Calculated properties

orthorhombic Y<sub>3</sub>Pd<sub>2</sub>In<sub>2</sub> in #65 by r2SCAN => C<sub>11</sub> 99.1 GPa, C<sub>12</sub> 64.7 GPa, C<sub>13</sub> 68.7 GPa, C<sub>22</sub> 108 GPa, C<sub>23</sub> 46.6 GPa, C<sub>33</sub> 101 GPa